Calculated properties

compound	symmetry	system	method	remark	result
bare Mo(110)	-	reaction TaCl5 → TaCl4* + Cl* at a full inhibitor layer of butanethiol (bound by BuSH → C4H9S* + ½ H2; 5.9 per nm²), less one molecule per cell,, 1.54 nm² cell, gas at 10 Pa	transition-state theory on r2SCAN+rVV10	not checked against measurements; from a constrained structure, not a true saddle; the adsorbed precursor is ionized, so this holds only at about one per cell; the top may be a constrained point on the way into the layer; with estimated vibrations	base-10 logarithm of the Arrhenius A factor for reaction from the adsorbed precursor state in s⁻¹ at 400 °C 12.2; log10 k_fwd (k_fwd in s⁻¹, adsorbed reactant) at 400 °C 7.2
gaseous InMeF2	-	name: difluoro(methyl)indium	binary-encounter-Bethe (BEB) theory on Hartree-Fock orbitals with an ωB97M-V threshold	not checked against measurements	electron-impact total ionization cross section (TICS) at 100 eV 8.08 Å²; electron-impact total ionization cross section (TICS) at 200 eV 7.23 Å²; electron-impact total ionization cross section (TICS) at 500 eV 4.73 Å²; electron-impact total ionization cross section (TICS) at 1000 eV 3.00 Å²
free pair of neutral rubidium and tellurium atoms	-	lowest state found, referenced to the free atoms	scalar-relativistic r2SCAN	not checked against measurements	E_int at R = 1.3 Å 80.11 eV; E_int at R = 1.4 Å 55.66 eV; E_int at R = 1.5 Å 38.71 eV; E_int at R = 1.6 Å 27.02 eV; E_int at R = 1.8 Å 13.22 eV; E_int at R = 2 Å 5.982 eV
bulk Si (Fd-3m) containing Al_Si defects at a site fraction of 0.463% (2.3×10²⁰ cm⁻³)	-	periodic dopants in the neutral charge state, lattice vectors of the r2SCAN-relaxed undoped host, spin-orbit effects omitted	LAK on r2SCAN geometries	not checked against measurements	Fermi energy measured down from the top of the valence band in the dopant-free host with as many holes and a uniform neutralizing background 0.117 eV
Chevrel-type CdMo6Se8	-	structure optimized with r2SCAN	r2SCAN+SOC	-	areal ballistic conductance for transport normal to the (0001) plane 0.156 ×10¹⁵ S/m²; areal ballistic conductance for transport normal to the (10-10) plane 0.141 ×10¹⁵ S/m²; areal ballistic conductance for transport normal to the (11-20) plane 0.139 ×10¹⁵ S/m²; areal ballistic conductance for transport normal to the (10-11) plane 0.147 ×10¹⁵ S/m²
NbSi2(10-12)-Si surface carrying an atomic I adlayer	-	slab cell with a surface area of 1.53 nm²	rev-vdW-DF2	-	work function at a coverage of 5.2 per nm² 4.75 eV; average QTAIM (Bader) charge per adsorbate at 5.2 nm⁻² -0.40 e
fifth intermediate in the aqueous cleavage of the Si-N bond of Si(NH2)2F-NHSiH3 (a cluster model of silicon nitride) by H3PO4	-	1 further explicit water, etchant at 1 mol/L, associative path; at this point: adduct	B3LYP-D4/C-PCM	-	Si–N distance to the leaving group 1.961 angstrom
Ta-site Zn in amorphous TaN	-	site-averaged	PBEsol on r2SCAN geometries	not checked against measurements; a learned potential made the glass; only 1 site gave a value; sites were chosen for an easy hop of the host's atom	barrier to jump into a neighbouring Ta vacancy 0.12 eV
Ni2ZrAl	Fm-3m	r2SCAN structure	HSE	the lattice has imaginary phonons at 295 K in one or more functionals	product of bulk resistivity and electron mean free path, ρ₀λ, for constant mean free path 9.97 ×10⁻¹⁶ Ω m²
reaction WCl4(OH)(g) + e⁻ → WCl4⁺(g) + OH⁻(g) + e⁻	-	-	ωB97M-V//ωB97X-D3(BJ)	not checked against measurements	thermochemical onset at 0 K 10.00 eV
reaction CO* → C* + O* on Si-terminated C54-TiSi2(111)	-	-	r2SCAN+rVV10//rev-vdW-DF2	not checked against measurements; the surface itself rearranges	energy change of the surface reaction, each species adsorbed on its own -1.06 eV
aqueous [TiCl(OH)(H2O)4]²⁺ ion	-	octahedral, S = 0	B3LYP-D4/C-PCM with 12 explicit outer waters	-	average bond distance r(Ti–Cl) 2.300 angstrom; mean bond length ⟨Ti–OH⟩ 1.773 angstrom; average Ti–OH₂ bond length 2.043 angstrom; number of H-bonds donated to outer-shell waters 9; no. of H-bonds accepted from outer H₂O 1
the gas-phase dissociative ionization e⁻ + Ir(NH2)2 → Ir(NH2)⁺ + NH2 + 2 e⁻	-	-	CCSD(T)//ωB97X-D3(BJ)	not checked against measurements	thermochemical onset at 0 K 11.85 eV
amorphous In-Ga-Zn-O (In:Ga:Zn = 4:1:1)	-	12 Zn atoms, pristine structure from quench run 2	r²SCAN	not checked against measurements; a learned potential made the glass	average initial-state Zn 1s binding energy shift of the 6 atoms coordinated by 4 O, relative to the average over all Zn atoms -0.02 eV; average initial-state Zn 1s binding energy shift of the 3 atoms coordinated by 5 O, relative to the average over all Zn atoms -0.18 eV
gas-phase dissociation CH2=CHCN → C2H3 + CN	-	parent molecule: acrylonitrile	PBE0-D3(BJ)//ωB97X-D3(BJ)	not checked against measurements	bond dissociation energy at 0 K 5.80 eV
gas-phase reaction CH3F → CH3 + F	-	-	a collision-limit estimate on r2SCAN-D4//PBE0-D3(BJ) with Lindemann falloff	not checked against measurements	lg(k_upper / s⁻¹) at 300 °C, 100 Pa of N2 -26.7
Si2N2O	Cmc21	interstitial H, charge -1	r²SCAN	such values missed their lab check	N 1s BE shift vs. the defect-free crystal in the initial-state approximation (single atom 3.5 Å from the defect centre, 3rd highest in value of 3 environments at this distance) -1.47 eV; N 1s BE(defective) − BE(pristine), initial state only, single atom, 2nd highest value of 3 kinds of site at 3.5 Å from the defect centre -0.49 eV; initial-state N 1s ΔBE referenced to the defect-free host (1 atom, distance to defect center 3.5 Å, algebraic maximum over 3 nonequivalent sites at that distance) -0.43 eV; N 1s E_B(defective) − E_B(pristine) in the initial-state picture for an atom 4.4 Å from the defect centre -0.83 eV
amorphous Si3N4 with 4.3 NH2 and 4.3 NH per nm²	-	HfCl4 adsorbed on a full inhibitor layer of hexafluoroacetylacetone (enol) (bound by Hhfac + NH2* → C5HO2F6* + NH3; 1.7 per nm²), 1.16 nm² cell	transition-state theory on rev-vdW-DF2//r2SCAN+rVV10	not checked against measurements; one patch of a glass that a learned potential made; the slab has a lower form; with estimated vibrations	log10[k_des,mol (s⁻¹)] at 150 °C 12.2
the aqueous oxidation of the Si-P bond of SiH2(OH)-PH2 (a cluster model of phosphorus-doped silicon) by peracetic acid	-	3 further explicit waters, etchant at 1 mol/L, multistep oxidation	PBE0-D3(BJ)/SMD//B3LYP-D4	this method missed its lab check	complexation free energy at 25 °C (reactant complex minus separated reactants) 14.9 kJ mol⁻¹; Gibbs energy of the first transition state relative to the separated reactants (P-O forms and O-O breaks, 25 °C) 74.1 kJ/mol; Gibbs energy of the first intermediate relative to the separated reactants (with the bond whole after the oxidant has split, 25 °C) -287.7 kJ/mol; Gibbs free energy of TS2 (Si–O bond formation) relative to the separated reactants at 25 °C -267.8 kJ mol⁻¹; Gibbs energy of the second intermediate relative to the separated reactants (adduct after the oxidant has split, 25 °C) -326.2 kJ/mol; Gibbs energy of the third intermediate relative to the separated reactants (with the bond whole after the oxidant has split, 25 °C) -308.3 kJ/mol
oxidation by aqueous H2O2 of the Si–Si bond in silicon modeled as a SiH2(SiH3)–SiH3 cluster	-	3 extra explicit H2O, [etchant] = 1 M, multistep oxidation, not the lowest path found	r2SCAN-D4/SMD//B3LYP-D4	this method missed its lab check	activation free energy at 25 °C (largest rise from the reactants or any earlier minimum) 93.9 kJ mol⁻¹
HfO2 with the monoclinic P21/c crystal structure	-	coherent with the (001) plane of the polar phase at -3% biaxial strain, in its own most stable orientation	r2SCAN+rVV10	-	effective coordination number of Hf 6.6; average length of bonds to Hf 2.099 angstrom; effective coordination number of O 3.4; average length of bonds to O 2.099 angstrom
monoclinic indium gallium zinc oxide (InGaZnO4)	P2/m, no. 10	N(O)-Ga(Zn) complex, Ga and Zn ordered in rows, charge +1, spin 1/2, on the O site with 2 Ga and 2 Zn at a mean 2.03 Å, about Cs symmetry, nucleus: N with 3 Ga at 1.93 to 1.96 Å, part of the defect and with the most spin	DD-PBE0 on HSE06 geometries	-	¹⁴N Fermi contact hyperfine constant 32.7 MHz; dipolar hyperfine coupling T of ¹⁴N (A∥ = A_iso + 2T) 39.8 MHz; ¹⁴N NQCC 4.19 MHz; spin density integrated over the atom's Voronoi cell 0.851 electrons
tetragonal (P42/nmc) Hf0.5Zr0.5O2 with Gd on 12.5% of the cation sites and compensating vacancies on 3.12% of the O sites	-	stress-free, one quasi-random Hf14Zr14Gd4O62 cell	r2SCAN+rVV10	the tetragonal cell is distorted, and is tetragonal only on average; nearer to cubic than to tetragonal	effective coordination number of O 3.5; average length of bonds to O 2.168 angstrom
clean Ru(0001)	-	reaction Ru(dmbd)(CO)3 → Ru(dmbd)(CO)2* + CO* (dissociative adsorption; dmbd = 2,3-dimethylbutadiene), in-plane supercell area 1.01 nm²	rev-vdW-DF2//r2SCAN+rVV10	not checked against measurements	E_ads before reaction (negative = bound) -3.40 eV; E_rxn (product vs. separated reactants) -3.38 eV; reaction energy relative to the separated reactants, product at the best site found -4.12 eV